Q: What does r²SCAN with spin–orbit coupling give for LaMg₃Sb₃ [R3̄, no. 148] (remark: The undoped crystal's own electrons and holes change the coefficient by 10 μV/K or more up to 10¹⁸ per cm³ at 900 K, and the second set's often at heavier doping and lower temperature too. Those values hang on the gap, and on giving electrons and holes the same relaxation time. r2SCAN usually makes a gap too narrow. HSE06 gives these bands a gap of 0.97 eV)?
A: The undoped Seebeck coefficient with scattering by density of states (600 K) is 696 μV/K and the undoped Seebeck coefficient with scattering by density of states (900 K) is 446 μV/K.

Task: estimate the PBEsol with spin–orbit coupling result for orthorhombic W₂C.
Answer: phonon energy below which half of the resistivity at 77 K lies 14 meV